BH3/W(110), clean surface, 0.88 intact molecules per nm² by r2SCAN+rVV10 => shortest bond from adsorbate B to surface W 2.27 Å, shortest bond from adsorbate H to surface W 1.95 Å, largest change in B-H bond length on adsorption 0.105 Å